MgCd2ZnSe4 in P3m1, (11-20) surface, 10.5 Å film / r²SCAN+D3(BJ) / calculated band gap: 2.19 eV
AgPd8ZnZr2 in I4mm, well-separated dopants / DFT-PBEsol (remark: doubtful: the result may have an error that comes from the set-up or the analysis) / pair interaction energy E_int (negative values indicate attraction): -0.886 eV
Cu5Rh(010) surface in C2/m, 7.3 Å thick film / DFT-HSE06 / density of states within about 0.2 eV of the Fermi energy: 0.257 states/eV per atom
ordered Ba0.5Sr0.5AuAs0.25P0.75 in C2 / PET-MAD-S 1.6 (machine-learned potential) / compression modulus: 63 GPa
ZnPdHo2 in P4/mmm / SevenNet-l3i5 (machine-learned potential) / volume per atom: 22.0 Å3/atom
InMnCsCl6(11-20) surface in P312, 9.8 Å thick film / DFT-PBEsol / IP: 5.64 eV
BaFe2H6 in P6/mmm / DFT-PBEsol / density of states within about 0.2 eV of the Fermi energy: 0.237 states/eV per atom / spin polarization ratio near the Fermi energy: -47.28 % / G_VRH: 37.72 GPa / Young's modulus E in the Hill approximation: 95.23 GPa / elastic stiffness c11: 136.4 GPa / elastic stiffness c12: 54.76 GPa
In3Ga3AsP5 in Pm / DFT-r2SCAN / enthalpy of formation: -0.35 eV per atom
NbW3S7Se in Cm, Cl substituting for S (site 4 of 7), 1 in 14 / DFT-r2SCAN (remark: doubtful: it includes the strain energy of another functional's geometry) / substitution energy: -0.36 eV
In4MnMgSe8 in R3m, I_Se (next to 4 In), substituted fraction x = 1/16 / DFT-PBEsol (remark: not the ground state) / density of states within about 0.4 eV of the Fermi energy: 0.183 states/eV per atom / spin polarization ratio near the Fermi energy: 22.90 % / total magnetization of the cell: 8.909 μ_B / largest on-site spin moment: 4.084 μ_B
SnZr4Se10 in C2/m, two-dimensional crystal, 2-layer / HSE06+D3 / average nearest-neighbor distance: 2.664 Å / thickness excluding van der Waals radii: 9.819 Å / average interlayer distance d: 6.370 Å
ordered In0.2Ga0.4Al0.4Sb in Cm / DFT-HSE06 / smallest interatomic separation: 2.657 Å
cubic CaSiO3 perovskite in Pm-3m, Nb_Ca, substituted fraction x = 1/8 / r²SCAN+D3(BJ) (remark: doubtful: the run may have ended in a false, metastable or unconverged electronic or spin state) / substitution energy: 7.93 eV
SnPbSSe in P2/m, neutral V_Pb (next to 4 S and 2 Se), relative to the pure elements, supercell of 32 atoms / MACE-MPA-0 (machine-learned potential) / E_f: 0.78 eV
GaReSi in P4/nmm, Al_Ga, substituted fraction x = 1/16 / HSE12 / calculated largest spacing between adjacent energy levels near the Fermi level: 0.926 eV / calculated occupied-unoccupied gap: 0.926 eV
Ga3ZnLa in P21/m / DFT-HSE06 / calculated band gap: 0.00 eV